- [Zn(C2H6O7P2)(H2O)4]⁰(aq), octahedral, singlet, ligand bound by 2 phosphoryl O, protonated at alcohol O and phosphoryl O ×2; ligand, in any protonation state: 1-hydroxyethane-1,1-diphosphonate: B3LYP-D4/C-PCM with no outer waters shortest bond length from Zn to the ligand's phosphoryl O 2.084 Å, longest bond length from Zn to the ligand's phosphoryl O 2.093 Å, r_min(Zn–O_water) 2.145 Å, longest Zn–OH2 bond length 2.155 Å
- [Zn(C2H4O7P2)(H2O)3]²⁻(aq), distorted trigonal bipyramidal, singlet, ligand bound by 2 phosphoryl O, protonated at alcohol O; ligand, in any protonation state: 1-hydroxyethane-1,1-diphosphonate: B3LYP-D4/C-PCM with no outer waters shortest bond length from Zn to the ligand's phosphoryl O 1.993 Å, longest bond length from Zn to the ligand's phosphoryl O 1.998 Å, r_min(Zn–O_water) 2.077 Å, longest Zn–OH2 bond length 2.155 Å